First-principles data

formula; symmetry; case; theory; average DOS within approximately ±0.4 eV of the Fermi level [states/eV per atom]
Ba3Mg2Al7; R-3m; -; optB86b-vdW; 0.474
Ge5Si2C; Cm; neutral Ge vacancy (site 2 of 5), 32-atom cell; r2SCAN+SOC; 0.161
Ni2GaS3; Cc; neutral Ga-on-Ni antisite (site 2 of 2), 36-atom cell; GGA-PBEsol; 0.684
La2 P4 Pt3 Ru1; P-4m2, tetragonal; -; BLYP; 0.486